Computed values

rhombohedral Pd₃Au₃Sn₂ (space group R3m) by GGA-PBE => energy of formation -0.23 eV per atom
InAlO₃, nanosheet, in the GaAlO₃ lattice by PBEsol+SOC (remark: doubtful) => hole mass (harmonic mean over directions) 6.165 m_e
tetragonal MgPb₃O₄ (space group P4mm) by revTPSS => mean electron mass 0.44 electron masses
HgTe (space group F-43m) by LDA => longitudinal speed of sound in a polycrystal 2.871 km/s, transverse speed of sound in a polycrystal 1.351 km/s, elastic Debye temperature 140.9 K [measured: longitudinal speed of sound = 2.76 km/s (298 K), Debye temperature = 143 K (cubic)]